Simulation summary

Within r2SCAN+SOC, CoIrGe2 (Pmn21) (+1% uniaxial strain along [010]) is found to have a near-Fermi-level density of states (DOS, window half-width ≈ 0.2 eV) of 0.701 states/eV per atom.
RbAgAsCl6 (C2) (lattice fixed to that of KAgAsCl6) was studied in SevenNet-l3i5 (machine-learned potential) (remark: without LO-TO splitting), where its maximum zone-center phonon frequency (no LO-TO splitting) equals 253 cm-1.
Within HSE06, BaPtZn2Si (I4mm) (remark: without LO-TO splitting) is found to have a maximum zone-center phonon frequency (no LO-TO splitting) of 304 cm-1.
Sc5YN6 (Pmmm) was studied in HSE06, where its calculated Eg^dir equals 0.944 eV.